DFT results

Q: What does r2SCAN+rVV10 shifted to the HSE06 gap give for SrTe2 (C2/c)?
A: The lowest photon energy with direct absorption coefficient α_dir ≥ 10 μm⁻¹ is 1.08 eV, the direct optical absorption coefficient α at λ = 589 nm is 27 per μm and the ideal PCE at 0.5 μm absorber thickness (direct transitions only) is 20.5 %.

Q: What does r2SCAN+rVV10 shifted to the HSE06 gap give for C24H22I6S6 (P-1)?
A: The lowest photon energy with direct absorption coefficient α_dir ≥ 10 μm⁻¹ is 1.49 eV and the ideal PCE at 0.5 μm absorber thickness (direct transitions only) is 31.0 %.

Q: What does r2SCAN+rVV10 shifted to the HSE06 gap give for Cs2SrHgCl6 (Fm-3m)?
A: The lowest photon energy with direct absorption coefficient α_dir ≥ 10 μm⁻¹ is 4.88 eV, the direct optical absorption coefficient α at λ = 589 nm is 0.00 per μm and the ideal PCE at 0.5 μm absorber thickness (direct transitions only) is 0.0 %.

Task: estimate the r2SCAN+U shifted to the HSE06 gap result for Ca6VO8 (I4/mmm).
Answer: lowest photon energy with direct absorption coefficient α_dir ≥ 10 μm⁻¹ 4.86 eV, direct optical absorption coefficient α at λ = 589 nm 0.00 per μm and ideal PCE at 0.5 μm absorber thickness (direct transitions only) 1.6 %

Q: What does r2SCAN+U shifted to the HSE06 gap give for Fr2TlFeF6 (Fm-3m)?
A: The lowest photon energy with direct absorption coefficient α_dir ≥ 10 μm⁻¹ is 5.08 eV, the direct optical absorption coefficient α at λ = 589 nm is 0.00 per μm and the ideal PCE at 0.5 μm absorber thickness (direct transitions only) is 0.0 %.

Q: What does r2SCAN+rVV10 shifted to the HSE06 gap give for C34H26O4 (P-1)?
A: The lowest photon energy with direct absorption coefficient α_dir ≥ 10 μm⁻¹ is 1.96 eV and the ideal PCE at 0.5 μm absorber thickness (direct transitions only) is 19.6 %.

Q: What does r2SCAN shifted to the HSE06 gap give for elpasolite K2NaScF6 (Fm-3m)?
A: The lowest photon energy with direct absorption coefficient α_dir ≥ 10 μm⁻¹ is 9.43 eV, the direct optical absorption coefficient α at λ = 589 nm is 0.00 per μm and the ideal PCE at 0.5 μm absorber thickness (direct transitions only) is 0.0 %.

Q: What does r2SCAN shifted to the HSE06 gap give for Fr2AgScF6 (Fm-3m)?
A: The lowest photon energy with direct absorption coefficient α_dir ≥ 10 μm⁻¹ is 7.80 eV, the direct optical absorption coefficient α at λ = 589 nm is 0.00 per μm and the ideal PCE at 0.5 μm absorber thickness (direct transitions only) is 0.0 %.

Task: estimate the r2SCAN shifted to the HSE06 gap result for K4Sr(CN2)3 (Im-3m).
Answer: lowest photon energy with direct absorption coefficient α_dir ≥ 10 μm⁻¹ 5.42 eV, direct optical absorption coefficient α at λ = 589 nm 0.00 per μm and ideal PCE at 0.5 μm absorber thickness (direct transitions only) 0.0 %

Q: What does r2SCAN+rVV10 shifted to the HSE06 gap give for MgTe (Pm-3n)?
A: The lowest photon energy with direct absorption coefficient α_dir ≥ 10 μm⁻¹ is 4.25 eV, the direct optical absorption coefficient α at λ = 589 nm is 0.00 per μm and the ideal PCE at 0.5 μm absorber thickness (direct transitions only) is 3.5 %.

Q: What does r2SCAN shifted to the HSE06 gap give for RbCaCoH6 (F-43m)?
A: The lowest photon energy with direct absorption coefficient α_dir ≥ 10 μm⁻¹ is 5.80 eV, the direct optical absorption coefficient α at λ = 589 nm is 0.00 per μm and the ideal PCE at 0.5 μm absorber thickness (direct transitions only) is 0.0 %.

Q: What does r2SCAN+U shifted to the HSE06 gap give for InVF6 (Fm-3m)?
A: The lowest photon energy with direct absorption coefficient α_dir ≥ 10 μm⁻¹ is 7.50 eV, the direct optical absorption coefficient α at λ = 589 nm is 0.00 per μm and the ideal PCE at 0.5 μm absorber thickness (direct transitions only) is 0.1 %.